Calculations on cubic CuPt2Zn in Fm-3m with phonons alone in PBEsol, at 300 K yield an electronic mean free path ℓ at T = 300 K of 62.3 nm.
With phonons alone in PBEsol, at 300 K, we obtain for antiperovskite InLa3N in Pm-3m an electronic mean free path ℓ at T = 300 K of 6.3 nm.